Calculated properties

compound, method, remark, common logarithm of the doping limit per cubic centimetre
"CuAlO2, doped with 10^20.7 cm⁻³ Mg, grown at 1100 °C with anion share 0.6 and copper share 1 and 10^−0.5 bar of hydrogen, annealed at 550 °C", VASP (PBEsol), "hydrogen from H2 or its compound with the anion, whichever gives it the lower chemical potential; in holes, at the solubility limit", 20.71